Calculated properties

compound, space group, case, functional, result
La1 O6 Sr2 Ta1, "R-3, No. 148", -, PBEsol, bulk elastic modulus 128 GPa
Fe1 Hf1 Mn1 Rh1, "F-43m, No. 216", -, mBEEF, total magnetic moment per atom 1.27 Bohr magnetons per atom
Mg4 S1 Se2 Te1, "C222, No. 21", uniaxially strained by -0.8% along [001], r2SCAN, CBM effective mass 0.24 m_0
GaAlBAs3, Cm, -, r2SCAN, bulk elastic modulus 89 GPa